Computed values

Calculations on H_i–F_O in monoclinic hafnium dioxide (O site, CN = 4 (Hf), d_avg = 2.20 Å, M = 1 μB (q = -1), 0 μB (q = -2), metastable at q = -1) with HISS (remark: it has rearranged away from the named sites; one charge is never the lowest (negative U); such values missed their lab check) yield a reorganisation energy λ for q = -1, starting at the q = -2 equilibrium geometry of 1.06 eV, a Huang–Rhys S of the final charge state -1 after a vertical transition at the geometry of charge state -2 of 33, an energy of the effective phonon mode at charge -1, 1D configuration coordinate for the -1/-2 transition of 26 meV, a reorganisation energy λ for q = -2, starting at the q = -1 equilibrium geometry of 0.93 eV, a Huang–Rhys S of the final charge state -2 after a vertical transition at the geometry of charge state -1 of 27 and an energy of the effective phonon mode at charge -2, 1D configuration coordinate for the -1/-2 transition of 27 meV.